DFT results

Q: What does r2SCAN meta-GGA give for VCl2F in Fddd, orthorhombic?
A: The magnetic moment is 0.00 μB/atom.